Calculations on the reaction AlCl3(g) + NH2* → NH(AlCl2)* + HCl(g) (exchange with a surface group; the two bonds swap partners) at a surface Al atom on AlN(0001) with H background coverage around the reaction site (3/4 ML H, with an H-terminated Al neighbour, 1.00 nm² supercell) with r²SCAN+rVV10 (remark: the surface rearranged as it relaxed) yield a d_Al-N (new bond, final state) of 1.76 Å.